First-principles data

wurtzite GaN doped with 37.5% Sc on the cation sites, single-domain, fully relaxed Ga<sub>30</sub>Sc<sub>18</sub>N<sub>48</sub> supercell, one special quasi-random structure; r2SCAN+rVV10 (remark: not checked against measurements); piezoelectric stress coefficient e<sub>33</sub> 1.85 C m⁻²; piezoelectric stress coefficient e<sub>31</sub> -0.57 C m⁻²; piezoelectric stress coefficient e<sub>15</sub> -0.25 C m⁻²; e31,f piezoelectric coefficient of a substrate-clamped film -1.66 C m⁻²
low-density a-InGaZnO<sub>4</sub> model with ρ = 5.24 g·cm⁻³, O atom (neighbours Ga at 1.83 Å (which has 3 O), In at 2.15 Å (5 O), In at 2.17 Å (5 O); 2.78 Å from the defect) at an O vacancy (charge +1; the missing O was bonded to 2 Ga and 2 Zn; nearest metals Ga at 1.7 Å, Zn at 2.1 Å, Zn at 2.3 Å, Ga at 2.6 Å and Zn at 3.5 Å); HSE06 on r2SCAN geometries (remark: not checked against measurements; a learned potential made the glass; the structure isn't a minimum in HSE06; this form is never the stable one in HSE06); isotropic ¹⁷O hyperfine constant a<sub>iso</sub> -64.9 MHz; ¹⁷O hyperfine principal value (smallest in magnitude) -54.0 MHz; ¹⁷O HFC tensor principal value of intermediate magnitude -54.6 MHz; largest-magnitude principal value of the ¹⁷O hyperfine tensor -86.1 MHz
the gas-phase ion-pair formation e⁻ + HfCl3(SMe) → HfCl3⁺ + SMe⁻ + e⁻; PBE0-D3(BJ)//ωB97X-D3(BJ) (remark: not checked against measurements); 0 K thermochemical limit for the reaction 9.88 eV
gas-phase dissociative electron attachment e⁻ + Zr(iPr)Cl3 → ZrCl3 + iPr⁻; PBE0-D3(BJ)//ωB97X-D3(BJ) (remark: not checked against measurements); 0 K thermochemical limit for the reaction 3.00 eV
orthorhombic PtSi; rev-vdW-DF2 (remark: not checked against measurements); Gibbs energy of formation, harmonic approximation, 200 °C -0.645 eV per atom; Gibbs energy of formation, harmonic approximation, 300 °C -0.647 eV per atom; Gibbs energy of formation, harmonic approximation, 400 °C -0.649 eV per atom
Ruddlesden-Popper Sr2TiO4 with 1 Ba for Sr in 4 formula units, stress-free, space group P4mm, the ideal Ruddlesden-Popper cell's axes a ≤ b; DFT (PBEsol) (remark: not checked against measurements; includes local shifts around the defects); average polar shift of Ti in the a direction 0.000 Å; average polar shift of Ti in the b direction 0.000 Å; mean polar off-centring of titanium along the c axis 0.001 Å
a free-standing (100) film of 8 cation layers cut from tetragonal (P42/nmc) HfO2, indexed on a 3.6 × 3.6 × 5.2 Å cell, with 1 × (O replaced by 2 F) on each face per 37 Å² cell; r2SCAN on r2SCAN+rVV10 geometries (remark: not checked against measurements); relative energy of the parent bulk polymorph, referenced to bulk monoclinic P21/c 147.5 meV per cation
clean Cu(111) surface, surface Cu atom (bonded to 9 Cu, and to Cl of the adsorbate; level with the adsorbate-free surface's top heavy atom; one of 10 alike) beside reacted SnCl4 (split into Cl2Sn (on Cu) and 2 × Cl (on Cu)), adsorption density 1.14 nm⁻²; r2SCAN on r2SCAN+rVV10 geometries (remark: other products may be lower); ground-state QTAIM charge of Cu 0.15 e; Cu Bader charge (core-hole state, incl. hole charge) 0.65 e; peak-to-peak variation of the initial-state copper 2p3/2 shift among like atoms 0.13 eV
Cl on O's site in amorphous In-Zn oxide (In:Zn = 5:1), mean over sites; HSE06 hybrid DFT (remark: a learned potential made the glass; not checked against measurements; the sites that gave a value needn't be typical); ΔE<sub>rxn</sub> of O vacancy filling (½Cl<sub>2</sub> reference, charge +2 → +1, E<sub>F</sub> = E<sub>C</sub>, negative when favored) -1.39 eV; ΔE<sub>rxn</sub> of O vacancy filling (½Cl<sub>2</sub> reference, charge 0 → +1, E<sub>F</sub> = E<sub>C</sub>, negative when favored) -2.70 eV
non-crystalline Si<sub>4</sub>O<sub>5</sub>N<sub>2</sub>, one Kr atom; PBE0-D3(BJ) on r2SCAN+rVV10 geometries (remark: not checked against measurements; a learned potential made the glass); energy of solution at the energetically preferred site (w.r.t. the free gas, negative means bound, median of 5 model cells) 0.04 eV
wurtzite AlN doped with 16.7% Gd on the cation sites, film orientation (0001), biaxial strain -3%, one Al<sub>40</sub>Gd<sub>8</sub>N<sub>48</sub> SQS, switching path: uniform, via layered hexagonal; DFT (PBEsol) (remark: the same calculation in r2SCAN+rVV10 missed its lab check; real films switch at far lower fields); forward intrinsic coercive field (maximum-slope estimate from the switching path) 61.5 MV/cm; intrinsic coercive field from the maximum slope of the switching path, backward 58.1 MV/cm
zinc-blende GaAs (space group F-43m), Si on Ga's site next to a vacancy of As, net spin 0 μB at charge 0 and 1 μB at charge -1; HSE06 hybrid DFT (remark: the same atoms are lower as another defect); generalised configuration coordinate offset ΔQ between the 0 and -1 charge states 5.65 amu^½ Å; max. atomic displacement, 0/-1 0.62 Å
gaseous WF2(OH), name: difluoro(hydroxo)tungsten; ωB97M-V//ωB97X-D3(BJ) (remark: a ground state's spin is unsure); electronic energy difference E(doublet) − E(quartet) 0.02 eV
clean (100)-oriented TiN surface, reaction [C2H6N]* + Mo(C6H6)2 → [C2H6N]Mo(C6H6)* + C6H6 at a full inhibitor layer of bis(dimethylamino)dimethylsilane (bound by SiMe2(NMe2)2 → SiC4H12N* + C2H6N*; 1.1 per nm²), 10 Pa gas pressure, 1.78 nm² cell; transition-state theory on rev-vdW-DF2//r2SCAN+rVV10 (remark: not checked against measurements; from a constrained structure, not a true saddle; its electronic state is in doubt; the true top may be higher; with estimated vibrations); lg(k/s⁻¹) for the reaction starting from the adsorbed state, 250 °C -6.7
alpha-quartz SiO<sub>2</sub> (space group P3<sub>2</sub>21), Si self-interstitial, most stable configuration of each charge state; DD-r2SCAN (remark: not checked against measurements); lowest eigenvalue of the elastic dipole tensor in charge state +2, with the Fermi level at the VBM (positive for lattice expansion) -1.3 eV; P<sub>2</sub> (principal elastic dipole components ordered P<sub>1</sub> ≤ P<sub>2</sub> ≤ P<sub>3</sub>, positive = expansive), q = +2, E<sub>F</sub> = E<sub>VBM</sub> 4.0 eV; largest principal value of the elastic dipole tensor in charge state +2 with the Fermi level at the VBM (positive for lattice expansion) 12.1 eV
Ca/Hf co-doped rocksalt AlN with 16.7% Ca and 16.7% Hf on the cation sites, σ = 0, single SQS configuration, Al<sub>32</sub>Ca<sub>8</sub>Hf<sub>8</sub>N<sub>48</sub>; DFT (PBEsol) (remark: not checked against measurements); lattice constant a 4.308 Å
cubic diamond (C), Cu substitutional, charge -1, spin 1, about C2v symmetry, nucleus: C with 3 C at 1.50 Å and 1 Cu at 1.81 Å, 1.81 Å from the atom with the most spin, mean of 2 alike; PBEsol on HSE06 geometries; ¹³C Fermi contact term a 31.0 MHz; dipolar part of the ¹³C hyperfine interaction, (A∥ − A<sub>iso</sub>)/2 19.1 MHz; local spin population from Voronoi analysis 0.312 electrons
hexagonal WC (space group P-6m2), Ni diffusing by the vacancy mechanism, occupying the C lattice site, associated with a missing C atom; r2SCAN meta-GGA (remark: not checked against measurements); vacancy–solute binding energy, positive for attraction 0.34 eV
β-Si3N4(0001) with 6.0 F and 6.0 NH per nm², surface N atom (bonded to 3 Si; 1.1 Å below the surface's top heavy atom; one of 3 alike); HSE06 ΔSCF on r2SCAN+rVV10 geometries (remark: its lab check passed, but had no case like this); N 1s photoelectron peak position on a vacuum-referenced binding-energy scale calibrated with one experimental line 402.89 eV; N 1s binding energy shift relative to the substrate peak 0.10 eV
second transition state in the aqueous cleavage of the Si-C bond of Si(OH)3-CH2SiH3 (a cluster model of SiC or SiCO) by water, 4 further explicit waters, in pure water, associative path; at this point: Si-C breaks and H transfer; B3LYP-D4/C-PCM; interatomic distance r(Si-C) for the bond to the departing group 2.834 Å; magnitude of the imaginary vibrational frequency 258 1/cm
ZrO<sub>2</sub> (polar orthorhombic, No. 29) doped with In and Ta on 3.12% and 3.12% of the cation sites respectively, zero external stress, one Zr<sub>30</sub>InTaO<sub>64</sub> SQS supercell, one domain, index 1 for the long axis and 3 for the polar axis, pointing along P relative to fluorite; HSE06 hybrid DFT (remark: not checked against measurements); elastic constant C<sub>44</sub> 89 GPa; elastic constant C<sub>55</sub> 80 GPa; elastic constant C<sub>66</sub> 120 GPa
isolated neutral Rb–Ru atom pair, ΔE = E<sub>pair</sub> − ΣE_atom, lowest electronic state identified; scalar-relativistic Hartree-Fock (remark: not checked against measurements); interatomic potential at 2.2 Å 2.719 eV; interatomic potential at 2.4 Å 1.615 eV; interatomic potential at 2.6 Å 0.970 eV
a-In–Ga–Zn–O with cation ratio In:Ga:Zn = 3:1:2, O atom (bonded to 2 In, 1 Ga and 1 Zn; 3.11 Å from the defect) at an O vacancy (charge 0; the missing O was bonded to 3 In; nearest metals In at 1.8 Å, In at 1.8 Å, In at 2.1 Å, Ga at 3.6 Å and Zn at 3.7 Å); LAK on r2SCAN geometries (remark: such values missed their lab check; a learned potential made the glass); NQCC C_Q for ¹⁷O 3.72 MHz
amorphous ternary oxide containing indium and zinc in a mole ratio of 1 to 5, H atom (neighbours Zn at 1.71 Å (which has 3 O), Zn at 1.82 Å (4 O), Zn at 2.12 Å (4 O); nearest O at 2.51 and 2.62 Å) at interstitial H (charge 0; as H on metal; nearest metals Zn at 1.7 Å, Zn at 1.8 Å, Zn at 2.1 Å, Zn at 3.0 Å and Zn at 3.1 Å); r2SCAN meta-GGA (remark: a learned potential made the glass; the structure isn't a minimum in HSE06; this form is never the stable one in HSE06); ¹H isotropic hyperfine coupling constant 445 MHz; ¹H A-tensor principal value (smallest by absolute value) 444 MHz; intermediate-magnitude principal value of the ¹H hyperfine tensor 445 MHz; largest-magnitude eigenvalue of the ¹H hyperfine matrix 448 MHz
gas-phase dissociation AsMe2(NHMe) → AsMe2 + NHMe; B2GP-PLYP-D3(BJ)//ωB97X-D3(BJ) (remark: not checked against measurements); bond strength (BDE, 0 K) 2.65 eV
hydrogen-terminated Si(001)-2×1 surface, in-plane strain −3.0% (positive = tensile), reaction Si3H8(g) + H* → SiH3* + Si2H6(g) (exchange with a surface group; the molecule's Si atom gives one of its own H atoms to the leaving group, and takes the surface's) at a surface Si atom, in-plane supercell area 2.22 nm²; transition-state theory on RPBE//r2SCAN+rVV10 (remark: not checked against measurements; a higher saddle may lie on the way; a lower path may exist); log10 of the reaction rate per free site in s⁻¹ from the gas at 1 Torr and 400 °C -13.0; log10 of the reaction rate per free site in s⁻¹ from the gas at 1 Torr and 600 °C -9.6; log10 of the reaction rate per free site in s⁻¹ from the gas at 1 Torr and 800 °C -7.4; log10 of the reaction rate per free site in s⁻¹ from the gas at 1 Torr and 1000 °C -5.9
Ca-Si co-doped wurtzite GaN with 16.7% Ca and 16.7% Si on the cation sites, σ = 0, single SQS configuration, Ga<sub>32</sub>Ca<sub>8</sub>Si<sub>8</sub>N<sub>48</sub>; r2SCAN meta-GGA (remark: not checked against measurements; functionals disagree widely); squared thickness-mode coupling factor k_t² 1.1 %
CoSi2 (space group Fm-3m), free-standing 0.61 nm thick (111) film, 6 atomic layers, both faces Si-terminated and cut 0.77 Å above the next Co layer; RPBE on rescaled r2SCAN geometries (remark: this method missed its lab check on elements' work functions); work function 5.06 eV
gas-phase reaction Ta(NtBu)(NEt2)3 + H2O → Ta(NtBu)(NEt2)2(OH) + HNEt2; transition-state theory on r2SCAN-D4//PBE0-D3(BJ) (remark: not checked against measurements; the reactants first form a complex; the barrier from the reactants' complex may be much higher); log10 of the rate per molecule in s⁻¹ at a co-reactant partial pressure of 100 Pa and 200 °C 2.9; log10 of the rate per molecule in s⁻¹ at a co-reactant partial pressure of 100 Pa and 300 °C 2.7; log10 of the rate per molecule in s⁻¹ at a co-reactant partial pressure of 100 Pa and 400 °C 2.5
wurtzite AlN, O–Mg complex (O<sub>N</sub>–Mg<sub>Al</sub>), most stable configuration of each charge state; HSE06 hybrid DFT (remark: not checked against measurements); formation energy change ΔE<sub>form</sub> at the VBM for defect charge +1 and a -1.5% hydrostatic change in cell volume 76 meV; formation energy change ΔE<sub>form</sub> at the VBM for defect charge +1 and a +1.5% hydrostatic change in cell volume -77 meV; formation energy at -2% (001) biaxial strain relative to the unstrained crystal, charge state +1, Fermi level at the valence band maximum 104 meV; formation energy at +2% (001) biaxial strain relative to the unstrained crystal, charge state +1, Fermi level at the valence band maximum -124 meV; change in defect formation energy at -1% strain under uniaxial stress along [100] for charge state +1, most favorable orientation, Fermi level at the VBM 11 meV; change in defect formation energy at +1% strain under uniaxial stress along [100] for charge state +1, most favorable orientation, Fermi level at the VBM -21 meV
amorphous Ta2O5, reaction Ta-O + NH3 → Ta-NH2 + H-O of one molecule with one Ta-O bond, at one 2.02 Å bond picked as typical, with the attacked Ta bonded to 6 O, and the leaving O to 2 Ta at an angle of 167° to the bond; r2SCAN+rVV10 (remark: a learned potential made the glass; other bonds change too; the attacked bond doesn't fully break); ΔE<sub>ZPE</sub> for the reaction (starting from the free gas and the empty glass) 0.11 eV
gas-phase dissociative electron attachment e⁻ + C4F10 → n-C4F9⁻ + F, parent molecule: decafluorobutane; PBE0-D3(BJ)//ωB97X-D3(BJ) (remark: not checked against measurements); 0 K thermochemical limit for the reaction 3.27 eV